First-principles data

According to DFT-HSE06, triclinic Al5Mg3BiTe9 (No. 1) has a calculated Eg of 2.00 eV. At the r2SCAN+U level, monoclinic W3PbLi2O12 (No. 13) shows a calculated Eg of 1.96 eV. At the DFT-HSE06 level, Gd2Pd2O7 (Fd-3m) shows a calculated Eg of 2.47 eV. At the DFT-HSE06 level, monoclinic RbAgO4H4 (No. 12) shows a calculated Eg of 3.22 eV.